Calculated properties

When a (110)-oriented film of Sn (with a thickness of about 8 Å) is calculated with DFT-PBEsol, the DOS near E_F (about ±0.2 eV) is 0.528 states/eV per atom. We ran HISS on a RhMg2Ca(010) slab (space group No. 62) (d_slab = 3.9 Å) and found that its DOS near E_F (about ±0.2 eV) is 0.351 states/eV per atom. When an AlAuTi(11-20) slab (space group No. 194) (d_slab = 8.8 Å) is calculated with r2SCAN+D3(BJ)+SOC, the DOS near E_F (about ±0.2 eV) is 1.000 states/eV per atom. We ran DFT-PBEsol on a (100)-oriented film of Ag6Pt5 (approximately 9 Å thick, {211} in cubic notation, with gold replacing the outermost platinum) and found that its DOS near E_F (about ±0.2 eV) is 0.432 states/eV per atom. We ran MS-B86bl on a CuSr2Si(11-20) slab (space group No. 160) (d_slab = 6.2 Å) and found that its DOS near E_F (about ±0.2 eV) is 0.510 states/eV per atom. We ran HISS on the (0001) surface of Ir2Pt (space group P-3m1) (13.4 Å film) and found that its DOS near E_F (about ±0.2 eV) is 0.963 states/eV per atom. When a Ga5PtSc3(10-10) slab (space group No. 189) (d_slab = 11.4 Å) is calculated with DFT-r2SCAN, the DOS near E_F (about ±0.2 eV) is 0.519 states/eV per atom. When a Nb3Ti2N5(001) slab (space group No. 12) (d_slab = 19.4 Å) is calculated with DFT-PBEsol, the DOS near E_F (about ±0.2 eV) is 0.382 states/eV per atom. When a Mo3Ti(010) slab (space group No. 71) (d_slab = 8.8 Å) is calculated with DFT-r2SCAN, the DOS near E_F (about ±0.2 eV) is 0.948 states/eV per atom. We ran DFT-PBEsol on a Cr2Ti2C3(001) slab (space group No. 12) (d_slab = 4.8 Å) and found that its DOS near E_F (about ±0.2 eV) is 0.760 states/eV per atom. When a Cu3Au-type Cu3Pd(311) slab (d_slab = 5.5 Å) is calculated with DFT-HSE06 (remark: doubtful), the DOS near E_F (about ±0.2 eV) is 0.225 states/eV per atom. We ran HSEsol on a (100)-oriented film of VZrSb (with a thickness of about 8 Å, orientation given in the ordered crystal's own axes) and found that its DOS near E_F (about ±0.2 eV) is 0.433 states/eV per atom.